Calculated properties

| crystal | space group | functional | magnetic moment per atom [μB/atom] |
|---|---|---|---|
| Ni7Pd2 | P-31m, #162 | r2SCAN | 0.64 |
| BaMnAs2O8 | C2/m | HSE06 | 0.25 |